DFT results

compound  symmetry  system  method  remark  result  measured
palladium (Pd)  Fm-3m  (111) surface plane, film 11.4 angstroms in thickness  optB88-vdW  doubtful: it includes the strain energy of another functional's geometry  E_surf 1.6 J/m^2  Pd (fcc, Fm-3m): mean surface energy = 2.1 J/m²
Ge5Si  R3  -  DFT (PBE)  -  lattice parameter a 6.975 Å; c 19.88 Å  -
titania (TiO2)  P3121  (10-11) surface plane, film 7.8 angstroms in thickness  HSE06 hybrid DFT  -  calculated smallest valence-to-conduction band gap at the same k-point 5.027 eV  bulk TiO2 (anatase, I41/amd): smallest direct gap = 3.5 eV
Ge3Si2Sn7  P3m1  -  DFT-LDA  doubtful: it includes the strain energy of another functional's geometry  E_form 0.1 eV per atom  -
zinc-blende InP  F-43m  -  DFT (PBE)  -  lattice parameter a 5.959 Å; density ρ 4.577 g/cm³; mean nearest-neighbour distance 2.580 Å; shortest interatomic contact 2.580 Å  a = 5.87 Å (cubic, single crystal), density = 4.81 g/cm³ (cubic, 300 K)
AlCu2Ni  F-43m  (110) surface plane, film 10.1 angstroms in thickness  DFT (PBEsol)  -  mean nearest-neighbour distance 2.430 Å; distance between the top and bottom atomic planes of the slab 8.247 Å; shortest interatomic contact 2.390 Å  -
rock-salt sodium hydride  -  -  DFT (PBEsol)  -  lattice parameter a 4.792 Å; density ρ 1.449 g/cm³; mean nearest-neighbour distance 2.396 Å; shortest interatomic contact 2.396 Å  a = 4.88 Å (rock salt, X-ray diffraction), density = 1.36 g/cm³ (rock-salt)
Na3ClI2  P-3m1  neutral Cl vacancy, 24-atom cell  DFT-LDA  doubtful: the moment doesn't fit the electron count, so bands are partly filled on this k-mesh  total magnetic moment per cell 0.559 Bohr magnetons; max. atomic spin moment m_s 0.073 Bohr magnetons  -
As2GaIn  P3m1  (11-20) surface plane, film 8.3 angstroms in thickness  HSE06 hybrid DFT  -  electron affinity χ 3.6 eV  -
C3Mo2W  P-6m2  vanadium-on-tungsten substitution, 1-in-4 replacement  DFT (PBEsol)  doubtful: it includes the strain energy of another functional's geometry  ΔE_sub 0.1 eV  -
GeSiO4  P-421m  (100) surface, 6.5 Å film  PBEsol+D3  -  ionisation energy 8.5 eV  -
AuLuPt3Zr  Cm  -  DFT (PBEsol)  doubtful: it includes the strain energy of another functional's geometry  mixing energy relative to LuZrAu4 and LuZrPt4 in the C2/m structure -52.16 meV atom⁻¹  -
HfO8Si2Sn  I-4m2  boron-on-silicon substitution (site 1 of 2), 1-in-6 replacement  DFT (PBEsol)  -  total magnetic moment per cell 0.999 Bohr magnetons; max. atomic spin moment m_s 0.184 Bohr magnetons  -
AsPS3  P21/c  -  PBE+D3(BJ)  -  lattice parameter a 4.140 Å; b 9.397 Å; c 11.80 Å; density ρ 3.094 g/cm³; mean nearest-neighbour distance 2.169 Å; lattice angle β of the conventional cell 109.1 °  -
CoNiSi2  Pmn21  (100) surface plane, film 6.3 angstroms in thickness  DFT (PBE)  -  electronic density of states near the Fermi level (within about 0.2 eV) 0.518 states/eV per atom  -
MoS4Se2W2  P3m1  neutral missing selenium atom (site 1 of 2), 36-atom supercell, referenced to the pure elements  MACE-MPA-0+D3(BJ) (machine-learned potential)  -  formation enthalpy 2.6 eV  -
B2 CoAl  Pm-3m  (110) surface, 10.0 Å film  DFT (PBE)  -  electronic density of states near the Fermi level (within about 0.2 eV) 0.595 states/eV per atom  -
Al2In5N7  C2  neutral missing aluminum atom, 28-atom supercell, referenced to the pure elements  SevenNet-0 (machine-learned potential)  -  formation enthalpy 9.3 eV  -
titanium orthosilicate (TiSiO4)  Cmmm  vanadium-on-titanium substitution, 1-in-4 replacement  DFT (PBE)  -  ΔE_sub 1.9 eV  -
Ga4STe3  -  2D sheet  DFT (PBE)  doubtful  electron affinity χ 4.4 eV  -
NbO5V  Cm  (010) surface plane, film 7.5 angstroms in thickness  DFT (PBE)  -  electron affinity χ 5.0 eV  -
W6Mo  C2/m  (110) surface, 8.7 Å film  r2SCAN+SOC  doubtful: it includes the strain energy of another functional's geometry  E_surf 3.8 J/m^2  -
PbSSnTe  R3m  neutral missing tellurium atom, 28-atom supercell, referenced to the pure elements  PET-OMAD-S (machine-learned potential)  -  formation enthalpy 1.7 eV  -
indium(II) sulfide (InS)  -  antimony-on-sulfur substitution in a sheet, 25% Sb substitution  DFT (PBE)  -  vertical distance between the top and bottom atoms 5.833 Å; mean dopant–neighbour distance over the 3 closest atoms 2.938 Å; change in the in-plane area per atom 0.186 %  -